Simulation summary

Task: estimate the r2SCAN result for BiCs3F7 (Cm, #8).
Answer: electron effective mass m* 9.70 mₑ

Q: What does r2SCAN+U+rVV10 give for Br2IMnNa (P2_1/m, #11)?
A: The electron effective mass m* is 1.80 mₑ.

Q: What does r2SCAN give for CaBiF6 (R-3)?
A: The electron effective mass m* is 23.00 mₑ.

Task: estimate the r2SCAN result for Cs2KRhOF5 (I4mm).
Answer: electron effective mass m* 9.30 mₑ